Computed values

Crystal; Case; Functional; Remark; Result
isolated slab with 3 metal-atom layers built from bulk ferroelectric Pca21 HfO2 in the (101) orientation; polar axis c, bare, faces named by its polarization as cut; r2SCAN+rVV10; "not checked against measurements; the film left that phase as it relaxed, and what it became depends on the search"; "excess stress per surface in the direction of the 5.01 Å cell edge (positive values tensile) -1.08 N/m; excess in-plane normal force per unit width per face perpendicular to the 5.01 Å cell edge (positive in tension) 2.85 N/m; unsigned excess shear stress τ per film face along the cell's 5.01 Å side 0.33 N/m"
gaseous dicarbonyl(cyclopentadienyl)cobalt (CoCp(CO)2); Co atom (bonded to 7 C), isolated molecule; PBEsol ΔSCF on r2SCAN+rVV10 geometries; "its calibration, in a metal, may not carry over; less sure for a transition metal in a compound"; EB(Co 2p3/2) (E_vac = 0, calibrated to one experimental line) 786.43 eV